Q: What does PBEsol give for La4Ir6O19 in I23?
A: The shear modulus is 46 GPa and the Young's modulus is 121 GPa.

Q: What does r2SCAN+rVV10 give for TaPd2 in Immm?
A: The shear modulus is 82 GPa and the Young's modulus is 221 GPa.

Q: What does r2SCAN+rVV10 give for Mg3VSe4 in Pm-3m?
A: The shear modulus is 49 GPa and the Young's modulus is 120 GPa.

Q: What does r2SCAN give for Sr5V3O13 in P-3?
A: The shear modulus is 33 GPa and the Young's modulus is 86 GPa.

Q: What does r2SCAN give for Ca2NiCuH6 in Fm-3m?
A: The shear modulus is 53 GPa and the Young's modulus is 134 GPa.

Task: estimate the r2SCAN result for Dy6CdTiO12 in Cm.
Answer: shear modulus 59 GPa and Young's modulus 153 GPa

Q: What does r2SCAN give for CuSeS in P213?
A: The shear modulus is 32 GPa and the Young's modulus is 85 GPa.

Task: estimate the r2SCAN result for La2O2(O2) in C2/m.
Answer: shear modulus 53 GPa and Young's modulus 141 GPa

Task: estimate the r2SCAN result for Lu2GaSi in Amm2.
Answer: shear modulus 67 GPa and Young's modulus 160 GPa

Task: estimate the r2SCAN+U result for Zr2W2O7 in Fd-3m.
Answer: shear modulus 94 GPa and Young's modulus 248 GPa

Q: What does r2SCAN+rVV10 give for AgCd2InS4 in I-4?
A: The shear modulus is 15 GPa and the Young's modulus is 42 GPa.

Q: What does r2SCAN give for GaP?
A: The shear modulus is 58 GPa and the Young's modulus is 142 GPa.
In experiments on GaP (F-43m), the shear modulus is 56.5 GPa and the Young's modulus is 142 GPa.

Q: What does r2SCAN give for Mn3FeRh6 in Cm?
A: The shear modulus is 79 GPa and the Young's modulus is 207 GPa.

Task: estimate the r2SCAN result for MoSi12As6 in R-3.
Answer: shear modulus 24 GPa and Young's modulus 64 GPa

Task: estimate the r2SCAN+rVV10 result for Zn2SiS4 in I-4.
Answer: shear modulus 34 GPa and Young's modulus 85 GPa

Q: What does r2SCAN+rVV10 give for LiHgAsS4 in I-4?
A: The shear modulus is 16 GPa and the Young's modulus is 42 GPa.